Computed values

Compound, Space group, Case, Method, Mean transverse strain [%]
PtRh2Ru, I-4m2, under uniaxial strain of +1.5% in the [001] direction, r2SCAN, -0.449
AlIn5P4Sb2, P3m1, under uniaxial strain of -0.75% in the [1-100] direction, r2SCAN, 0.241
chalcopyrite MgSiP2, I-42d, under uniaxial strain of -1% in the [110] direction, r2SCAN, 0.365
Mn2CaP2, P-3m1, under uniaxial strain of +0.75% in the [0001] direction, r2SCAN, -0.164
Al3CuNiPt, P3m1, under uniaxial strain of +1.2% in the [1-100] direction, r2SCAN, -0.444
NiRh3Ca2, R-3m, under uniaxial strain of +2% in the [1-100] direction, r2SCAN, -0.622
InZr2N, P63/mmc, under uniaxial strain of +1.5% in the [0001] direction, r2SCAN, -0.422
IrO2, P42/mnm, +1% uniaxial strain along [110], r2SCAN, -0.166
Mo3S3Se2Te, P3m1, under uniaxial strain of +1.6% in the [1-100] direction, r²SCAN+D3(BJ), -0.399
Ba3OS2, P-3m1, under uniaxial strain of +0.8% in the [1-100] direction, HSE06, -0.283
Li4OBr2, I4/mmm, under uniaxial strain of +2.25% in the [110] direction, HSE06, -0.680
GaNi2Co, P4/mmm, under uniaxial strain of -3% in the [001] direction, r2SCAN, 1.264
In2GaN3, P-3m1, +0.75% uniaxial strain along [0001], r2SCAN, -0.143
NiPd2Sc3, P4/mmm, under uniaxial strain of -3% in the [110] direction, r2SCAN, 1.033
chalcopyrite CuGaTe2, I-42d, +1.5% uniaxial strain along [110], HSE06, -0.395
Ti3S3Se2Te, R3, +3.6% uniaxial strain along [0001], r²SCAN+D3(BJ), -0.173
Zn3Rh2La, P6/mmm, under uniaxial strain of +1% in the [1-100] direction, r2SCAN, -0.347
ordered Sc0.75In0.25N, P4/mmm, under uniaxial strain of +1% in the [001] direction, r2SCAN, -0.242
ZnBeSe2, R3m, under uniaxial strain of +1% in the [0001] direction, r2SCAN, -0.223
SnCdPb2Se4, R3m, under uniaxial strain of +1.6% in the [0001] direction, HSE06, -0.419
chalcopyrite InAgTe2, -, under uniaxial strain of +0.75% in the [110] direction, HSE06, -0.241
paraelectric Al2BaO4, -, under uniaxial strain of +3% in the [0001] direction, HSE06, -0.629
Sc2GeTe, P63/mmc, +2.4% uniaxial strain along [11-20], r2SCAN, -0.620
NaRbTeCl6, P312, under uniaxial strain of -2.4% in the [1-100] direction, r2SCAN, 1.027